We ran HSE06 ΔSCF on r2SCAN geometries on an O atom (neighbours Ga at 1.77 Å (which has 4 O), Ga at 1.85 Å (4 O), Zn at 2.01 Å (4 O); 3.07 Å from the defect) at an O vacancy holding one H (charge +1; as H on metal; the missing O was bonded to 2 Ga and 1 Zn; nearest metals Ga at 1.8 Å, Zn at 1.8 Å, Ga at 2.9 Å, Zn at 3.8 Å and Ga at 3.9 Å) in a-InGaZnO4 (remark: not checked against measurements; a learned potential made the glass; without the cell's charged background, about 0.2 eV higher per unit of positive charge) and found that its ΔBE(O 1s) relative to the O mean in the defect-free film is 0.69 eV. We ran LDA on t-HfO2:Sr (P42/nmc) with 6.25% Sr on the cation sublattice and 3.12% charge-compensating V_O on the O sublattice (on a (111) polar-phase template at +2% epitaxial strain, in its own energetically favored orientation, one Hf30Sr2O62 quasirandom configuration) (remark: not checked against measurements; the tetragonal cell is distorted, and is tetragonal only on average) and found that its one third of the trace of the optical dielectric tensor is 5.02. We ran TASK on interstitial H near the interface of nitrided SiO2 on the polar faces of 4H-SiC (1.0 Å into the 4H-SiC from interface 1, the Si face, (0001), of 4H-SiC against nitrided SiO2, bonded to 1 C + 1 Si at charge +1, bonded to 2 Si at charge -1) (remark: one site in one model; a metastable level in HSE06; the same calculation in HSE06 missed its lab check) and found that its +1/0 CTL referenced to the 4H-SiC VBM is 2.03 eV. We ran r2SCAN on the Ag_i defect in β-Si3N4 (net charge +1 e) (remark: such values missed their lab check; the frozen core may make Si's shifts 10 to 20% too large) and found that its ΔEB(Si 2p) relative to the perfect crystal (initial state, mean of 3 atoms 2.7 Å from the defect centre) is 0.68 eV and its ΔEB(Si 2p) relative to the perfect crystal (initial state, mean of 3 atoms 3.1 Å from the defect centre) is 0.60 eV. We ran r2SCAN on a Zn atom (bonded to 4 O at 1.91 to 2.28 Å) in amorphous In-Zn oxide (In:Zn = 1:2) (defect-free, quenched sample 1) (remark: such values missed their lab check; a learned potential made the glass) and found that its nuclear quadrupole coupling constant C_Q of ⁶⁷Zn is 51.8 MHz and its ηQ is 0.48. When the reaction Ir(hfac)* → Ir(CF3C(O)CC(CF3)O)* + H* on Ir(111) (hfac: hexafluoroacetylacetonate) is calculated with harmonic transition-state theory on optB88-vdW//rev-vdW-DF2 (remark: the same calculation in rev-vdW-DF2 missed its lab check on barriers), the log10(kf/s⁻¹) at 200 °C is -0.7, the log10(kf/s⁻¹) at 300 °C is 1.6, the log10(kf/s⁻¹) at 400 °C is 3.2 and the common logarithm of the rate constant of the back reaction in s⁻¹ per site, at 300 °C and unit coverages is 2.4. When the N_O defect in a-In-Ga-O (In/Ga = 3/1) (O site with Ga–O = 1.91 Å and In–O = 2.20, 2.21, 2.33 Å before defect formation) is calculated with HSE06 (remark: a learned potential made the glass; not checked against measurements, and a related check on crystals missed; a single hole may be bound too weakly; one site in one model), the effective electron correlation energy (U) is -1.33 eV. We ran r2SCAN+rVV10 on the reaction SiH2I2 → SiHI2* + H* at a full inhibitor layer of aniline (bound by aniline → C6H6N* + ½ H2; 5.4 per nm²), less one molecule per cell, on clean (111) surface of copper (surface cell area 1.48 nm²) and found that its reacting Si···H separation at the transition state is 2.24 Å and its reacting H···Cu separation at the transition state is 1.58 Å. When the P21/c monoclinic phase of Hf0.5Zr0.5O2 with Lu dopants at 6.25% of cation sites and charge-neutralizing O vacancies at 1.56% of sites (0 GPa, Hf15Zr15Lu2O63 quasirandom supercell, single configuration) is calculated with r2SCAN+rVV10, the direction-averaged clamped-strain static permittivity is 18.2, the smallest principal component of the clamped static dielectric tensor is 15.2, the middle eigenvalue of the static dielectric tensor at fixed strain is 19.0 and the highest principal static relative permittivity at constant strain is 20.3. When monoclinic (P21/c) Hf0.5Zr0.5O2 (clamped to the polar phase's (011) plane at -3% biaxial strain, in its own lowest orientation, one quasi-random Hf16Zr16O64 cell) is calculated with r2SCAN+rVV10, the ECN of Hf is 6.6, the mean bond length of hafnium atoms is 2.125 Å, the ECN of Zr is 6.6, the mean bond length of zirconium atoms is 2.136 Å, the ECN of O is 3.4 and the mean bond length of oxygen atoms is 2.133 Å. We ran HSE06 ΔSCF on r2SCAN geometries on an In atom (with a share of the trapped electrons; neighbours O at 2.05, 2.23, 2.37 and 2.63 Å; nearest metal In at 2.90 Å; 1.44 Å from the defect) at an O vacancy holding one H (charge -1; as H on metal; the missing O was bonded to 2 In and 1 Ga; nearest metals In at 1.4 Å, In at 1.8 Å, Ga at 2.3 Å, Zn at 3.4 Å and Zn at 3.4 Å) in amorphous InGaZnO_x (In/Ga/Zn molar ratio 1/3/2) (remark: not checked against measurements; a learned potential made the glass; metals trap two of the electrons, and in HSE06 such forms are almost never as stable as charge +1; without the cell's charged background, about 0.2 eV higher per unit of positive charge) and found that its ΔBE(In 3d) relative to the In mean in the defect-free film is -0.41 eV. We ran RPBE//r2SCAN+rVV10 on the reaction Ga* + 3 F* + 3 Al(CH3)3(g) → Ga(CH3)3(g) + 3 AlF(CH3)2(g) at the added Ga atom (originally bonded to 6 F) on GaF3(01-12) plus one GaF3 unit (2.01 nm² supercell) (remark: r2SCAN+rVV10 missed its lab check on which materials etch) and found that its energy of the overall reaction per atom removed is -2.37 eV. We ran ωB97M-V/SMD//B3LYP-D4 on the aqueous cleavage of the Ge-Si bond of Ge(OH)2F-SiH3 (a cluster model of SiGe) by F⁻ (3 further explicit waters, etchant at 1 mol/L, associative path) (remark: this method missed its lab check; B3LYP-D4 and ωB97M-V disagree, so the saddle may be misplaced; ωB97M-V's barriers for Ge and SiGe are far above those from measured etch rates) and found that its contribution of the gas-phase electronic energy to Δ‡G at T = 25 °C is -48.0 kJ/mol, its continuum solvation term of the activation Gibbs energy ΔG‡ at 25 °C is 135.9 kJ/mol, its contribution of the zero-point energy change to the free energy of activation at 25 °C is 7.4 kJ/mol, its thermal enthalpy part of the Gibbs energy barrier at 25 °C is -4.5 kJ/mol and its −TΔS‡ at 25 °C is 64.8 kJ/mol. When an added F atom (bonded to 1 Si at 1.59 Å; 5.9 Å into the amorphous SiO2 from the interface) at an O vacancy with added F (charge -1; 3.8 Å into the amorphous SiO2 from the interface) in a stack of SiO2/Si0.75Ge0.25(001) strained to Si is calculated with PBEsol ΔSCF on HSE06 geometries (remark: atoms' shifts narrowly missed their lab check; one small model of the interface; the alloy is an ordered stand-in), the F 1s BE referenced to the Si0.75Ge0.25 VBM (calibrated to a single experimental peak) is 686.56 eV. We ran r2SCAN on B2 ScRu in Pm-3m (r2SCAN-relaxed structure) and found that its ρ₀λ figure of merit in the constant-mean-free-path approximation is 6.52 ×10⁻¹⁶ Ω m². We ran transition-state theory on optB88-vdW//r2SCAN+rVV10 on bis(ethylbenzene)molybdenum adsorbed on a full inhibitor layer of ethanol (bound by EtOH → C2H5O* + ½ H2; 5.9 per nm²), less one molecule per cell, on clean (110) surface of molybdenum (surface cell area 1.54 nm²) (remark: not checked against measurements; the reference layer relaxed to a lower form; with estimated vibrations) and found that its Arrhenius Ea for molecular desorption at 250 °C is 0.82 eV, its decadic logarithm of the molecular desorption rate constant in s⁻¹ at 150 °C is 8.7, its decadic logarithm of the molecular desorption rate constant in s⁻¹ at 250 °C is 10.6 and its decadic logarithm of the molecular desorption rate constant in s⁻¹ at 350 °C is 11.8.